Computed values

With SevenNet-0 (machine-learned potential), we obtain for Cs2NaP in P6_3/mmc an E_form of -0.2 eV atom⁻¹. Calculations on LaAu2ZnIn in P4/nmm with mBEEF (remark: doubtful: it includes the strain energy of another functional's geometry) yield an E_form of -0.7 eV atom⁻¹. With SG4, we obtain for ScHfIn in P4/nmm an E_form of -0.2 eV atom⁻¹. Calculations on chalcopyrite ZnSnSb2 with PET-MAD-S 1.6 (machine-learned potential) yield an E_form of -0.1 eV atom⁻¹. With vdW-DF2, we obtain for PtTi7 in Fm-3m (remark: doubtful: it includes the strain energy of another functional's geometry) an E_form of -0.2 eV atom⁻¹. With PBEsol, we obtain for Mn3Co4 in I4/mmm an E_form of 0.1 eV atom⁻¹. Calculations on Sc4FePd2Zn in R-3m with r2SCAN yield an E_form of -0.5 eV atom⁻¹. Calculations on Ni6Ag2SnPb11 in Pm with HSE06 yield an E_form of 0.1 eV atom⁻¹. Calculations on CaHgAs in P6_3/mmc with vdW-DF2 yield an E_form of -0.4 eV atom⁻¹. With PBEsol, we obtain for Ca2SeF2 in P-3m1 an E_form of -3.1 eV atom⁻¹. Calculations on AgSbS2 in Pnma with MACE-MPA-0+D3(BJ) (machine-learned potential) yield an E_form of -0.3 eV atom⁻¹. Measurements on AgSbS2 (phase not stated) find a formation enthalpy of -103 kJ/mol (298 K, EMF). With r2SCAN, we obtain for InPd2SnBi in C2/m an E_form of -0.4 eV atom⁻¹. With PBEsol, we obtain for Mn2Fe3Al4 in P-3m1 an E_form of -0.2 eV atom⁻¹. Calculations on Ti2RhNi8 in C2/m with MACE-MPA-0 (machine-learned potential) yield an E_form of -0.3 eV atom⁻¹. Calculations on Ga4B3As7 in R3 with LDA (remark: doubtful: it includes the strain energy of another functional's geometry) yield an E_form of -0.1 eV atom⁻¹. Calculations on Sc2Se3 in Pnma with r2SCAN (remark: doubtful: it includes the strain energy of another functional's geometry) yield an E_form of -1.8 eV atom⁻¹.